1. LiAgSnSb2 [P-4m2]: WC formation energy per atom -0.10 eV/atom
2. orthorhombic arsenic(V) oxide [Fdd2]: PBEsol formation energy per atom -1.00 eV/atom; vs expt.: As2O5 (P212121): formation enthalpy = -915.9 kJ/mol (298 K)
3. tetragonal Pb2HfSnO6 [P4/mmm]: PBEsol formation energy per atom -2.06 eV/atom
4. spinel FeCo2S4: PBEsol formation energy per atom -0.54 eV/atom
5. tetragonal Pb2HfTiO6 [P4mm]: PBEsol (remark: doubtful: it includes the strain energy of another functional's geometry) formation energy per atom -2.45 eV/atom
6. rhombohedral VNbCO [R3m]: BLYP (remark: doubtful: it includes the strain energy of another functional's geometry) formation energy per atom -1.24 eV/atom
7. tetragonal ordered HgS0.75Te0.25 [I-42m], chemically ordered, Fmm2: r2SCAN+D4 (remark: doubtful: it includes the strain energy of another functional's geometry) formation energy per atom -0.20 eV/atom
8. tetragonal SnSi2Ge3 [I-4m2]: SevenNet-l3i5 (machine-learned potential) formation energy per atom 0.04 eV/atom
9. Pb4SSe3 [I4/mmm]: PET-MAD-S 1.6 (machine-learned potential) formation energy per atom -0.68 eV/atom
10. trigonal ordered HgS0.5Se0.5 [P3m1]: PET-MAD-S 1.6 (machine-learned potential) formation energy per atom -0.23 eV/atom
11. Ti2NbN3 [Pmmn]: r2SCAN formation energy per atom -1.71 eV/atom
12. trigonal ordered CdSe0.25Te0.75 [P3m1]: PBE (remark: doubtful: it includes the strain energy of another functional's geometry) formation energy per atom -0.48 eV/atom